Computed values

At the N12 level, the (100) surface plane of Ag-Cu compound Ag5Cu2 (space group C2/m) (14.2 Å thick film) (remark: doubtful: it includes the strain energy of another functional's geometry) shows a γ_surf of 1.2 J/m².
According to r²SCAN, a sheet of Hf2TiSnS8 (space group C2/m) (1 layer) (remark: doubtful: it includes the strain energy of another functional's geometry) has an E_f of -1.4 eV atom⁻¹.
According to PBEsol+DMFT, MnB2 (manganese boride) (space group P6/mmm) (remark: not the ground state) has a largest lasting magnetic moment of any d shell in the paramagnetic regime of 1.515 μ_B and a largest instantaneous d-shell moment m_inst of 2.299 μ_B.
According to r²SCAN, TiNi9Si2 (titanium nickel silicide) (space group P4/mmm) has a N(E) within ~0.4 eV of EF of 0.588 states/eV per atom.
According to LDA, the (010) surface plane of Ca-Au-Sn compound CaAu3Sn3 (space group P21/m) (7.0 Å thick film) has a calculated energy gap of 0.0 eV.
According to PBEsol, the (111) surface plane of Mg6Bi2N (magnesium bismuth nitride) (space group Fm-3m) (20.8 Å thick film) has an electron work function of 3.6 eV.
According to HISS+SOC, the (100) surface plane of BaZn2AlGe (barium zinc aluminum germanide) (space group I4mm) (13.3 Å thick film) has a N(E) within ~0.2 eV of EF of 0.301 states/eV per atom.
According to HSE06, the (100) surface plane of Rh-Pd-Cu compound RhPd2Cu5 (space group I4/mmm) (5.7 Å thick film) (remark: doubtful: it includes the strain energy of another functional's geometry) has a γ_surf of 1.5 J/m².
At the HSE06 level, Al6BP7 (space group R3m) shows a calculated largest gap near EF of 1.863 eV and a calculated energy gap between occupied and unoccupied states of 1.863 eV.
At the mTASK level, the (110) surface plane of Ca-Mg-Al compound Ca3Mg2Al (space group P4/mmm) (10.8 Å thick film) shows an electron work function of 2.5 eV.
At the MS-B86bl level, the (10-10) surface of Zr2Ni4ZnAl (space group P-3m1) (3.5 Å film) shows a calculated energy gap of 0.0 eV.
According to HSE06, RbMg3CdP3 (rubidium magnesium cadmium phosphide) (space group Pmm2) has an a of 4.351 Å, a lattice parameter b of 4.369 Å, a c-axis lattice parameter of 10.38 Å, a density of 3.061 g/cc, an average nearest-neighbor distance of 2.718 Å and an average bond length from Rb to its 20 closest atoms of 4.058 Å.
At the r²SCAN level, Sr2LaMg3Pd6Hg3 (space group F222) shows a volume per atom of 22 A^3/atom.
At the r2SCAN+rVV10 level, a neutral N vacancy defect (5-fold site) in Ca2VN3 (calcium vanadium nitride) (space group Cmc21) (simulation box of 36 atoms) shows a net spin magnetization integrated over the cell of 1 μ_B and a largest atomic spin magnetic moment of 0.555 μ_B.
At the rMS-RPBEl level, Ti substituting for Zr in ZrNb3C3 (space group R3m) (1 in 4) (remark: doubtful: it includes the strain energy of another functional's geometry) shows a substitution energy of -0.1 eV.
According to PBEsol, the (11-20) surface plane of Ti-Au-Al compound TiAuAl (space group P-6m2) (8.7 Å thick film) has a γ_surf of 1.8 J/m².
According to PBEsol, Co at the Zn position in ZnSiO3 (space group Ibam) (substituted fraction x = 1/8) has a net spin magnetization integrated over the cell of 3 μ_B and a largest atomic spin magnetic moment of 2.436 μ_B.
According to r²SCAN, GaIn2N3 (gallium indium nitride) (space group Cc) has an average bond length from In to its 4 closest atoms of 2.161 Å.
According to B1WC, CrF5 (space group Pbcm) (remark: doubtful) has a calculated largest gap near EF of 2.311 eV.
According to mBJ, a neutral native F interstitial in NaHgBiF6 (sodium mercury bismuth fluoride) (space group P3) (simulation box of 27 atoms) has a net spin magnetization integrated over the cell of 1 μ_B and a largest atomic spin magnetic moment of 0.797 μ_B.
According to HSE06, Ca2CoTeO6 (space group P21/c) has a shortest interatomic distance of 1.919 Å.
According to r²SCAN, the (010) surface plane of In2PSb (space group P21/m) (8.3 Å thick film) has a γ_surf of 0.4 J/m².
According to HSE06, Ni at the Rh position in Li-Zr-Rh-Sn compound LiZrRhSn (space group F-43m) (substituted fraction x = 1/8) (remark: doubtful: it includes the strain energy of another functional's geometry) has a substitution energy of 2.2 eV.
At the r²SCAN level, Hf substituting for V (site 1 of 3) in V5S8 (space group C2/m) (1 in 10) shows a net spin magnetization integrated over the cell of 17 μ_B and a largest atomic spin magnetic moment of 1.976 μ_B.